Simulation summary

Cu₂MoSe₄ (No. 121) / r2SCAN+D4 / formation energy: -0.40 eV per atom
inverse perovskite NPr₃Sn / r2SCAN / formation energy: -1.06 eV per atom
Ba₃O₉TiWZn (No. 186) / HSE06 / formation energy: -2.74 eV per atom
laitakarite (Bi₄Se₃) (No. 166) / r2SCAN+D4 / formation energy: -0.31 eV per atom
RhSr₂Zn (No. 11) / r2SCAN / formation energy: -0.34 eV per atom
GaO₄ScZn (No. 160) / r2SCAN / formation energy: -2.58 eV per atom
AgAl₂Yb (No. 166) / r2SCAN / formation energy: -0.39 eV per atom
Ba₂₄O₄₀RuSn₇ (No. 5) / r2SCAN / formation energy: -2.52 eV per atom
Ta3S2 (I4/mmm) / r2SCAN+D4 / formation energy: -0.75 eV per atom
tetragonal GeS2 (I-42d) / r2SCAN+rVV10 / formation energy: -0.40 eV per atom; vs experimental value: GeS2 (phase not stated): formation enthalpy -0.4332 eV/atom (298 K)
Pd3CuZn4 (P4/mmm) / r2SCAN / formation energy: -0.46 eV per atom
BaBi₃₂Ca₁₅O₆₄ (No. 12), NM calculation / r2SCAN+rVV10 / formation energy: -1.89 eV per atom